Calculated properties

* Ti5Pd (Cmmm): PET-OMAD-S (machine-learned potential) bulk modulus 115 GPa
* monoclinic C₂NO₃Y₆ (C2/m, no. 12), pressurized to 6 GPa: PBEsol mean atomic volume 14.0 Å³ per atom
* tetragonal CaHfIr₂Zr (I4̄m2, no. 119): r2SCAN mean atomic volume 22.2 Å³ per atom
* hexagonal MoN (P6₃/mmc, no. 194), +2.4% equibiaxial strain in (101̄0): HISS near-Fermi-level density of states (DOS, window half-width ≈ 0.2 eV) 0.264 states/eV per atom, strain energy 30.28 meV/atom, mean in-plane stress σ_∥ (positive = tensile) 19.95 GPa